crystal	symmetry	case	functional	remark	result	measured
Co₂PtAl₄	Cm	-	r2SCAN	-	density of states within about 0.2 eV of the Fermi energy 0.299 states/eV per atom; DOS spin polarization near E_F -20.96 %; highest spin moment of any atom 1.106 Bohr magnetons	-
LaPb3	Pm-3m	-	SCAN	-	density of states within about 0.2 eV of the Fermi energy 0.613 states/eV per atom	-
HfPt₂Se₆	P3̄m1	+1% uniaxial strain along [1-100]	LDA	-	density of states within about 0.2 eV of the Fermi energy 0.147 states/eV per atom	-
ScTaC₂	P6₃/mmc	-	PBE	-	density of states within about 0.2 eV of the Fermi energy 0.154 states/eV per atom	-
TaNbAsP	Imm2	-	PBEsol	-	density of states within about 0.2 eV of the Fermi energy 0.169 states/eV per atom	-
NbMoGe₂Si₂	F222	-	PBE	-	density of states within about 0.2 eV of the Fermi energy 0.475 states/eV per atom	-
TiGeSi	Fdd2	+3.6% shear strain between [100] and [001]	PW91	-	density of states within about 0.2 eV of the Fermi energy 0.351 states/eV per atom	-
PtNiGeSi	Pmn2₁	-	rVV10	-	density of states within about 0.2 eV of the Fermi energy 0.261 states/eV per atom	-
ordered PtSb₀.₅As₀.₅	P6̄m2	-	PW91	doubtful: the average over energy may be far from the value at the Fermi level itself, and can even change the other way	density of states within about 0.2 eV of the Fermi energy 0.477 states/eV per atom	-
MnFe₂	P3̄m1	-0.75% biaxial strain in the (0001) plane	PBE	-	density of states within about 0.2 eV of the Fermi energy 1.230 states/eV per atom; average electron speed at the Fermi level 2.766 10⁵ m/s; DOS spin polarization near E_F 52.00 %; highest spin moment of any atom 2.066 Bohr magnetons; strain energy 1.975 meV atom⁻¹; average in-plane stress (tensile positive) -3.449 GPa	-
Hf2VSe6	P-3m1	-	LDA (VWN)	doubtful	density of states within about 0.2 eV of the Fermi energy 0.526 states/eV per atom	-
Ti	Im3̄m	-	PBE	-	density of states within about 0.2 eV of the Fermi energy 2.308 states/eV per atom; average electron speed at the Fermi level 2.950 10⁵ m/s	-
hexagonal close-packed W	-	-	RPBE	-	density of states within about 0.2 eV of the Fermi energy 1.003 states/eV per atom	-
B20 MnSi	P213	-0.5% biaxial strain in the (001) plane	PBE	-	density of states within about 0.2 eV of the Fermi energy 0.608 states/eV per atom; DOS spin polarization near E_F -53.06 %; highest spin moment of any atom 1.015 Bohr magnetons; strain energy 0.934 meV atom⁻¹; average in-plane stress (tensile positive) -2.244 GPa	unstrained MnSi (B20, P213): ordered moment 0.4 μB (for Mn, approximate, low-temperature helical phase)
NiCu	Pm3̄m	-	PBEsol	doubtful	density of states within about 0.2 eV of the Fermi energy 1.215 states/eV per atom; DOS spin polarization near E_F -45.84 %	-
FeCoPdNi	Pmmm	+3% biaxial strain in the (100) plane, other dimensions held	PBE	-	density of states within about 0.2 eV of the Fermi energy 0.729 states/eV per atom; DOS spin polarization near E_F -56.74 %; highest spin moment of any atom 2.905 Bohr magnetons	-
Al₂RuFeO₆	C2/m	-	r2SCAN	-	density of states within about 0.2 eV of the Fermi energy 0.352 states/eV per atom; DOS spin polarization near E_F -37.13 %; highest spin moment of any atom 3.746 Bohr magnetons	-
SnP	Fm3̄m	on the lattice of SnAs	PBEsol	-	density of states within about 0.2 eV of the Fermi energy 0.348 states/eV per atom; average electron speed at the Fermi level 13.22 10⁵ m/s; shear modulus (VRH average) 35.55 GPa; aggregate Young's modulus Y (VRH) 85.85 GPa; single-crystal elastic constant C11 106.7 GPa; single-crystal elastic constant C12 20.01 GPa	-
TiPtPd₂Si₄	Pm	+2.25% shear strain between [010] and [001]	PBE	-	density of states within about 0.2 eV of the Fermi energy 0.544 states/eV per atom; strain energy 1.450 meV atom⁻¹; shear stress 1.433 GPa	-
MnPd2Li	Fm-3m	-	PBE+D2	-	density of states within about 0.2 eV of the Fermi energy 0.284 states/eV per atom; average electron speed at the Fermi level 6.657 10⁵ m/s; DOS spin polarization near E_F -6.50 %; highest spin moment of any atom 3.823 Bohr magnetons	-
CuGaS₂	P3m1	+2% biaxial strain in the (0001) plane	r2SCAN	-	density of states within about 0.2 eV of the Fermi energy 0.106 states/eV per atom	-
rutile VO₂	-	-	PBE	-	density of states within about 0.2 eV of the Fermi energy 0.511 states/eV per atom; DOS spin polarization near E_F 96.35 %; shear modulus (VRH average) 117.4 GPa; aggregate Young's modulus Y (VRH) 300.1 GPa; highest spin moment of any atom 0.833 Bohr magnetons; energy per atom referenced to the I4/mmm structure 19.94 meV atom⁻¹	-
Hf₂NbN₃	Immm	-	WC	-	density of states within about 0.2 eV of the Fermi energy 0.311 states/eV per atom	-
A7 Sb	-	-	r2SCAN	doubtful	density of states within about 0.2 eV of the Fermi energy 0.058 states/eV per atom	-